Simulation summary

Task: estimate the r²SCAN+rVV10+SOC result for the neutral Au vacancy (V_Au) (5-fold site) in Sn4Au3Ba2Ge (P-4m2, No. 115) (relative to the pure elements, supercell of 30 atoms) (remark: doubtful: it includes the strain energy of another functional's geometry).
Answer: ΔE_f 1.55 eV

Q: What does r²SCAN+D3(BJ)-ATM give for the neutral Pd vacancy (V_Pd) in GaCuPdO4 (Imma, No. 74) (relative to the pure elements, supercell of 28 atoms) (remark: doubtful: it includes the strain energy of another functional's geometry)?
A: The ΔE_f is 1.97 eV.

Task: estimate the optB88-vdW result for the neutral Sn vacancy (V_Sn) (site 1 of 3) in ordered Sn0.1875Si0.8125 (Cm, No. 8) (32-atom simulation cell, Si-rich chemical potentials) (remark: doubtful: it includes the strain energy of another functional's geometry).
Answer: ΔE_f 2.41 eV

Task: estimate the r2SCAN result for a neutral Rh antisite on the Ir site (Rh_Ir) in Sn2RhIrMg4 (P-6m2, No. 187) (relative to the pure elements, supercell of 32 atoms).
Answer: ΔE_f -0.11 eV

Task: estimate the LDA result for the neutral I vacancy (V_I) (site 1 of 2) in a sheet of zirconium diiodide (36-atom simulation cell, I-rich chemical potentials) (remark: doubtful: it includes the strain energy of another functional's geometry).
Answer: ΔE_f 4.10 eV

Task: estimate the r2SCAN result for a neutral native P interstitial (P_i) in α-tungsten diphosphide (36-atom simulation cell, W-rich chemical potentials).
Answer: ΔE_f 5.14 eV

Task: estimate the SevenNet-l3i5 (machine-learned potential) result for the neutral Ta vacancy (V_Ta) (next to 4 Al and 8 Ta) in AlTa2 (I41/amd, No. 141) (24-atom simulation cell, Al-rich chemical potentials).
Answer: ΔE_f 2.11 eV

Task: estimate the HSE06 result for the neutral Ge vacancy (V_Ge) in ordered W0.75Mo0.25Ge0.5Si1.5 (C2/m, No. 12) (relative to the pure elements, supercell of 36 atoms) (remark: doubtful: it includes the strain energy of another functional's geometry).
Answer: ΔE_f 2.39 eV

Task: estimate the HSE06 result for a neutral In antisite on the Sc site (In_Sc) in InCoIrSc (F-43m, No. 216) (relative to the pure elements, supercell of 32 atoms) (remark: doubtful: it includes the strain energy of another functional's geometry).
Answer: ΔE_f 2.25 eV

Task: estimate the r2SCAN result for neutral F in an interstitial position (F_i) in MnZnAc2O6 (C2/m, No. 12) (relative to the pure elements, supercell of 30 atoms).
Answer: ΔE_f 0.99 eV

Q: What does SevenNet-l3i5 (machine-learned potential) give for a neutral Cu antisite on the Ni site (Cu_Ni) in CuNi (P63/mmc, No. 194) (36-atom simulation cell, Cu-rich chemical potentials)?
A: The ΔE_f is 0.12 eV.

Q: What does MS-PBEl give for a neutral Se vacancy (site 5 of 6) in Hf4SSe6Te (P3m1) (36-atom cell, from the pure elements) (remark: doubtful: it includes the strain energy of another functional's geometry)?
A: The ΔE_f is 3.33 eV.

Task: estimate the vdW-DF-C09 result for neutral N in an interstitial position (N_i) in PbPd2Sc2 (P4/mbm, No. 127) (relative to the pure elements, supercell of 30 atoms) (remark: doubtful: it includes the strain energy of another functional's geometry).
Answer: ΔE_f -1.44 eV

Task: estimate the r²SCAN+rVV10 result for a neutral Mo vacancy (next to 4 Mo and 4 Nb) in Nb7Mo5 (Cmmm) (24-atom cell, Mo-rich).
Answer: ΔE_f 3.85 eV

Q: What does WC give for a neutral Pt antisite on the Ir site (Pt_Ir) in PtRhIr2 (P4/mmm, No. 123) (relative to the pure elements, supercell of 32 atoms) (remark: doubtful: it includes the strain energy of another functional's geometry)?
A: The ΔE_f is -0.13 eV.

Task: estimate the mBEEF result for a neutral Pd vacancy (site 5 of 5) in Y3Pd12Bi (P4/mmm) (32-atom cell, from the pure elements) (remark: doubtful: it includes the strain energy of another functional's geometry).
Answer: ΔE_f 1.09 eV

Task: estimate the PET-OMat-S (machine-learned potential) result for a neutral Ni vacancy in Ni2AuZn (P4/mmm) (32-atom cell, from the pure elements).
Answer: ΔE_f 0.54 eV

Task: estimate the MACE-MPA-0 (machine-learned potential) result for the neutral K vacancy (V_K) (next to 2 Cs, 4 Cu, 5 K and 4 P) in ordered Cs0.5K1.5CuP (Pm, No. 6) (relative to the pure elements, supercell of 32 atoms).
Answer: ΔE_f 0.06 eV

Q: What does PET-OMat-S (machine-learned potential) give for the neutral Pb vacancy (V_Pb) (site 2 of 2) in Sn2Pb3MgTe6 (P-1, No. 2) (relative to the pure elements, supercell of 36 atoms)?
A: The ΔE_f is 0.98 eV.

Q: What does PBEsol give for a neutral Si antisite on the Mo site (Si_Mo) in Ni2MoSi2 (P4/mbm, No. 127) (relative to the pure elements, supercell of 30 atoms)?
A: The ΔE_f is 1.89 eV.

Task: estimate the r²SCAN+D3(BJ) result for the neutral K vacancy (V_K) (10-fold site) in AuK5O2Te (P4/mmm, No. 123) (relative to the pure elements, supercell of 36 atoms).
Answer: ΔE_f 2.70 eV

Q: What does r2SCAN give for the neutral Br vacancy (V_Br) in actinium oxybromide (P4/nmm, No. 129) (relative to the pure elements, supercell of 24 atoms)?
A: The ΔE_f is 4.41 eV.

Q: What does r2SCAN give for a neutral Mo vacancy in MoReS2Te2 (Imm2) (24-atom cell, from the pure elements)?
A: The ΔE_f is 2.87 eV.

Task: estimate the PBEsol result for neutral N in an interstitial position (N_i) in Co4RhNb (F-43m, No. 216) (relative to the pure elements, supercell of 24 atoms).
Answer: ΔE_f 0.68 eV

Task: estimate the MACE-MPA-0 (machine-learned potential) result for the neutral Si vacancy (V_Si) in V-phase AlSc2Si2 (relative to the pure elements, supercell of 30 atoms).
Answer: ΔE_f 1.56 eV

Task: estimate the HSE06 result for the neutral Rh vacancy (V_Rh) in Ca2RhGeSn (C2/m, No. 12) (relative to the pure elements, supercell of 30 atoms) (remark: doubtful: it includes the strain energy of another functional's geometry).
Answer: ΔE_f 2.57 eV

Q: What does MACE-MPA-0 (machine-learned potential) give for a neutral In interstitial in Sr8In2P (P-1) (33-atom cell, from the pure elements)?
A: The ΔE_f is -0.67 eV.

Task: estimate the PBEsol result for a neutral Hf vacancy in Hf2ZrTiN2 (Amm2) (24-atom cell, from the pure elements).
Answer: ΔE_f 4.04 eV

Task: estimate the PBEsol result for a neutral O interstitial in Cd3Se2Te (I-4m2) (30-atom cell, from the pure elements).
Answer: ΔE_f 0.00 eV

Task: estimate the r2SCAN result for a neutral In vacancy (site 2 of 2) in In2Al5P4As3 (R3m) (42-atom cell, from the pure elements) (remark: doubtful).
Answer: ΔE_f 3.04 eV

Task: estimate the PET-OMat-S (machine-learned potential) result for the neutral Br vacancy (Vac_Br) in VRb2Cl5Br (I4mm, No. 107) (relative to the pure elements, supercell of 36 atoms).
Answer: ΔE_f 0.62 eV

Q: What does SevenNet-0 (machine-learned potential) give for a neutral native Al interstitial (Al_i) in Al3Ni2Ta (P4/mmm, No. 123) (relative to the pure elements, supercell of 24 atoms) (remark: doubtful: a label or description may not fit the structure that was computed)?
A: The ΔE_f is 4.21 eV.